Simulation summary

rev-vdW-DF2//r2SCAN+rVV10 gives tricarbonyl(trimethylenemethane)ruthenium adsorbed on a full inhibitor layer of pentanenitrile (bound by BuCN → C5H8N* + ½ H2; 2.8 per nm²) on clean TiN(100) surface (surface cell area 1.78 nm²) (remark: not checked against measurements; its electronic state is in doubt) a molecular E_ads, negative for exothermic adsorption of -0.68 eV.
rev-vdW-DF2//r2SCAN+rVV10 predicts that tricarbonyl(trimethylenemethane)ruthenium adsorbed on a full inhibitor layer of ethanol (bound by EtOH + OH* → C2H5O* + H2O; 5.9 per nm²) on amorphous HfO2 with 6.7 OH/nm² (surface cell area 1.19 nm²) (remark: not checked against measurements; one patch of a glass that a learned potential made) has a molecular E_ads, negative for exothermic adsorption of -0.51 eV.